First-principles data

Within r²SCAN, the (100) face of Cu2 S2 Se1 Si1 in #44 (Cu2 S2 Se1 Si1 termination above Cu2 S2 Se1 Si1) is found to have an E_CBM − ESS (lowest unoccupied surface state) of 0.19 eV and a half the trace of the surface stress tensor (tensile positive) of 0.7 N/m.

Within r²SCAN, the (100) face of cubic tungsten trioxide (half a layer of O termination above WO₂) is found to have an E_CBM − ESS (lowest unoccupied surface state) of 0.54 eV and a half the trace of the surface stress tensor (tensile positive) of 4.4 N/m.

The (100) face of ordered Ga₀.₂Al₀.₈P in #44 (GaAl₄P₅ termination above GaAl₄P₅) was studied in r²SCAN, where its E_CBM − ESS (lowest unoccupied surface state) equals 0.43 eV and its half the trace of the surface stress tensor (tensile positive) equals 0.6 N/m.

The (0001) surface of BaHfV2O8 in P-3m1 (ending in half a plane of Ba over O) was studied in r²SCAN, where its E_CBM − ESS (lowest unoccupied surface state) equals 0.16 eV and its half the trace of the surface stress tensor (tensile positive) equals 0.0 N/m.

The (102) face of Ca1 Ga1 Li1 N2 in #14 (LiGa termination above N) was studied in r²SCAN, where its E_CBM − ESS (lowest unoccupied surface state) equals 0.78 eV and its half the trace of the surface stress tensor (tensile positive) equals 1.5 N/m.

The (121) face of lithium copper vanadate (LiCuVO₄) in #74 (O termination above half a layer of Li and 3 O) was studied in r²SCAN, where its E_CBM − ESS (lowest unoccupied surface state) equals 0.42 eV and its half the trace of the surface stress tensor (tensile positive) equals 2.2 N/m.

The (010) face of kullerudite (nickel diselenide) (Se termination above Ni) was studied in r²SCAN, where its E_CBM − ESS (lowest unoccupied surface state) equals 0.12 eV and its half the trace of the surface stress tensor (tensile positive) equals 1.0 N/m.

Within r2SCAN+rVV10, the (010) face of C₂₄H₂₆Cd₂N₄O₁₀ in #2 (H (out of HO) termination above H (out of CH₂O₂), CH (out of CH₂), H (out of CH₂), Cd, CHO₂ (out of CH₂O₂), O (out of HO) and HN) is found to have an E_CBM − ESS (lowest unoccupied surface state) of 0.14 eV and a half the trace of the surface stress tensor (tensile positive) of 0.2 N/m.